First-principles data

Ti3Rh2Pd in P4/mmm, (110) surface, 6.1 Å film
functional: DFT-HSE06
remark: doubtful: it includes the strain energy of another functional's geometry
E$_{surf}$: 1.82 J/m²

monoclinic NaO$_2$Br in P2$_1$/c, (010) surface, film thickness 17.0 Å
functional: DFT-r2SCAN
E$_{surf}$: 0.20 J/m²

YIrO4 in P21/c, (001) surface, 3.6 Å film
functional: DFT-r2SCAN
E$_{surf}$: 1.18 J/m²

monoclinic SrBiO$_2$Br in P2$_1$/m, (010) surface, film thickness 4.2 Å
functional: PBEsol+D3(BJ)
remark: doubtful: it includes the strain energy of another functional's geometry
E$_{surf}$: 0.72 J/m²

MnP-type rhodium germanide, (001) surface, film thickness 6.5 Å
functional: DFT-PBEsol
E$_{surf}$: 1.78 J/m²

hexagonal TiPdIn in P6$_3$/mmc, (10$\bar{1}$0) surface, film thickness 16.0 Å
functional: DFT-HSE06
remark: doubtful: it includes the strain energy of another functional's geometry
E$_{surf}$: 1.77 J/m²

Bi2S3 in R-3c, (0001) surface, 9.3 Å film
functional: DFT-HSE06
E$_{surf}$: 0.32 J/m²

orthorhombic Ag$_2$SnTe$_3$ in Cmc2$_1$, (100) surface, film thickness 20.2 Å
functional: PET-OMat-S (machine-learned potential)
E$_{surf}$: 0.12 J/m²

NaBH4 in P42/nmc, (110) surface, 9.0 Å film
functional: DFT-HSE06
E$_{surf}$: 0.09 J/m²

tetragonal MgLa$_2$P$_2$ in P4/mbm, (101) surface, film thickness 10.6 Å
functional: DFT-PBEsol
E$_{surf}$: 1.47 J/m²

NiAuSn4 in P4/mmm, (101) surface, 14.9 Å film
functional: DFT-r2SCAN
E$_{surf}$: 0.48 J/m²

tetragonal Ti$_2$FeCoSb$_2$ in I$\bar{4}$2d, (110) surface, film thickness 8.3 Å
functional: PET-OMat-S (machine-learned potential)
E$_{surf}$: 1.65 J/m²

rhombohedral Co$_4$PtNi$_3$ in R3m, (11$\bar{2}$0) surface, film thickness 6.3 Å
functional: DFT-PBEsol
E$_{surf}$: 2.50 J/m²

AuNiSb in F-43m, (110) surface, 6.4 Å film
functional: HISS+SOC
remark: doubtful: it includes the strain energy of another functional's geometry
E$_{surf}$: 0.98 J/m²

tetragonal Ti$_2$Ag$_3$ in P4/nmm, (100) surface, film thickness 10.0 Å
functional: DFT-r2SCAN
E$_{surf}$: 1.64 J/m²

orthorhombic HfTi$_2$O in Cmmm, (100) surface, film thickness 11.4 Å
functional: SevenNet-l3i5 (machine-learned potential)
E$_{surf}$: 1.00 J/m²

CaSn2Te3 in Immm, (100) surface, 11.2 Å film
functional: DFT-PBEsol
remark: doubtful
E$_{surf}$: 0.45 J/m²

orthorhombic Ta$_5$Pt in Cmmm, (010) surface, film thickness 20.2 Å
functional: r²SCAN+D3(BJ)-ATM
E$_{surf}$: 3.33 J/m²

HfZrMoIr in F-43m, (110) surface, 11.5 Å film
functional: DFT-HSE06
remark: doubtful: it includes the strain energy of another functional's geometry
E$_{surf}$: 2.52 J/m²

CsNaHgF6 in P312, (11-20) surface, 11.8 Å film
functional: vdW-DF3-opt2
remark: doubtful: it includes the strain energy of another functional's geometry
E$_{surf}$: 0.27 J/m²

monoclinic La$_5$Pt$_2$ in C2/c, (001) surface, film thickness 3.6 Å
functional: PET-OMAD-S (machine-learned potential)
remark: doubtful
E$_{surf}$: 0.90 J/m²

rhombohedral InGa$_4$P$_4$As in R3m, (11$\bar{2}$0) surface, film thickness 3.9 Å
functional: DFT-r2SCAN
E$_{surf}$: 0.62 J/m²

Ba4P2O in Cmce, (110) surface, 6.5 Å film
functional: PET-MAD-S 1.6 (machine-learned potential)
E$_{surf}$: 0.52 J/m²

hexagonal Hf$_4$InC$_2$As in P$\bar{6}$m2, (11$\bar{2}$0) surface, film thickness 8.3 Å
functional: DFT-r2SCAN
E$_{surf}$: 2.18 J/m²